Calculated properties

[DFT (LDA)] layered hexagonal Al0.75Sc0.25N alloyed with B (8.33% of the cation sublattice), flat layers imposed, epitaxially strained to the (0001) plane of the wurtzite phase at +1% biaxial strain, single Al32Sc12B4N48 SQS (remark: not checked against measurements): unit-cell dimension a = 3.218 Å, lattice constant c = 4.427 Å
[r²SCAN on r²SCAN+rVV10 geometries] H-terminated 4H-SiC(0001) (one H per surface Si), surface C atom (bonded to 4 Si; 0.6 Å below the surface's top heavy atom; one of 12 alike): ground-state Bader charge of C = -2.75 e, final-state Bader charge of C, including the core-hole charge = -2.37 e
[rev-vdW-DF2] dissociation step Al(CH3CH(CH3)O)I2_ads → Al(CH3CH(CH3)O)I_ads + I_ads at the Al-terminated (110) facet of Al3Ti (remark: this method missed its lab check; the top lies below the separated reactants or products): activation barrier relative to the adsorbed reactant = 0.12 eV, saddle-point energy with respect to the gaseous reactant = -2.81 eV
[harmonic transition-state theory on RPBE//rev-vdW-DF2] reaction Ni(CH2CHCH2)(Cp)* → Ni(Cp)* + CH2CHCH2* on Al/Ni-terminated NiAl(110) precovered with 2.1 CH2CHCH2 per nm², 0.94 nm² of surface per periodic cell (remark: DFT didn't follow the whole path; may be too fast, as any rise to the separated fragments isn't counted; the reactant is unbound in this method, so this means little): base-10 logarithm of the forward reaction rate constant in s⁻¹ at 200 °C = -2.2, base-10 logarithm of the forward reaction rate constant in s⁻¹ at 300 °C = 0.5, base-10 logarithm of the forward reaction rate constant in s⁻¹ at 400 °C = 2.4
[RPBE] diffusion of the Co self-interstitial along the Σ3 (112)[1-10] symmetric tilt grain boundary in fluorite CoSi2 (remark: not checked against measurements; not relaxed in its magnetic state): activation energy for migration along [1-10] = 1.63 eV
[PBEsol (partly with r²SCAN force constants) + T-matrix and Boltzmann transport] bixbyite diindium trioxide (Ia-3), In-site Sb (Sb_In), In site with S6 symmetry, charge state +2, free-carrier scattering neglected, defect concentration 1 × 10²⁰ cm⁻³ (remark: the same calculation in r2SCAN missed its lab check on dopants that give free carriers; the defect's scattering is probably a little low): lattice thermal conductivity κ_L at room temperature including only the force-constant perturbation of the defect = 12.2 W/m·K
[scalar-relativistic Hartree-Fock] isolated neutral Ne–Cl atom pair, lowest state found, referenced to the free atoms (remark: not checked against measurements): interaction energy ΔE_int at 0.4 Å = 821.7 eV, interaction energy ΔE_int at 0.45 Å = 627.0 eV, interaction energy ΔE_int at 0.5 Å = 483.0 eV, interaction energy ΔE_int at 0.6 Å = 272.4 eV, interaction energy ΔE_int at 0.7 Å = 155.6 eV, interaction energy ΔE_int at 0.8 Å = 92.60 eV
[HSE06-D3//r²SCAN+rVV10] Ru(EtCp)2 adsorbed on β-Si3N4(0001) with 6.0 OH and 6.0 NH per nm², coverage 0.67 per nm², intact (remark: not checked against measurements; the surface is metastable, as it has a lower form): ΔE_ads (negative means binding) = -0.91 eV
[DFT-PBEsol] polar orthorhombic (Pca21) Hf0.5Zr0.5O2 with Ga on 6.25% of the cation sites and F on 3.12% of the anion sites, stress-free, one quasi-random Hf15Zr15Ga2O62F2 cell (remark: not checked against measurements): unit-cell dimension a = 5.254 Å, lattice constant b = 5.024 Å, lattice constant c = 5.050 Å
[DD-PBE0 on HSE06 geometries] wurtzite GaN (P63mc), interstitial N, charge +1, spin 1, about Cs symmetry, nucleus: Ga with 4 N at 1.96 Å, 2.91 Å from the atom with the most spin (remark: the isotropic part lacks core polarization): ⁶⁹Ga isotropic hyperfine coupling = -8.55 MHz, anisotropic part (A∥ − a_iso)/2 of the ⁶⁹Ga hyperfine interaction = 0.66 MHz
[r²SCAN+rVV10] layered hexagonal AlN alloyed with Sc (8.33% of the cation sublattice), flat layers imposed, epitaxially strained to the (0001) plane of the wurtzite phase at 0% biaxial strain, single Al44Sc4N48 SQS: cell volume divided by the number of cation sites = 18.87 Å³, unit-cell c/a ratio = 1.406, mean biaxial stress (tension positive) = -33.1 GPa
[CCSD(T)//ωB97X-D3(BJ)] electron-attachment-induced fragmentation of vapor-phase SiOBr into SiO⁻ and neutral Br (remark: not checked against measurements): 0 K thermochemical threshold energy = 1.03 eV
[RPBE//rev-vdW-DF2] elementary step *TaCl → *Ta + *Cl on the Si-terminated (10-12) surface of TaSi2 (remark: this method puts whole depositions too far uphill): ΔE_r (each adsorbed species calculated separately) = 1.46 eV
[r²SCAN+rVV10] clean Ru(0001) surface, full inhibitor layer of chlorotrimethylsilane (bound by SiMe3Cl → SiC3H8Cl* + ½ H2), grafting density 1.9 molecules/nm², 1.57 nm² simulation cell (remark: this method missed its lab check on layers' densities and losses; a denser layer of further products may form; a molecule has in effect broken; another form might fill its gaps; other bonds change too): reaction energy for re-adsorption of the most weakly bound molecule = 0.58 eV
[PBE0-D3(BJ)//ωB97X-D3(BJ)] gas-phase reaction e + AlH → H⁺ + Al + 2e (remark: not checked against measurements): 0 K thermochemical threshold energy = 16.52 eV
[PBEsol on HSE06 geometries] α-quartz SiO2 (P3221), Al on Si's site next to As on Si's site, charge +1, spin 1/2, about C1 symmetry, nucleus: Si with 4 O at 1.59 to 1.68 Å, 1.68 Å from the atom with the most spin (remark: HSE06, which gave the structure, may spread the hole too far): spin density integrated over the atom's Voronoi cell = -0.006 electrons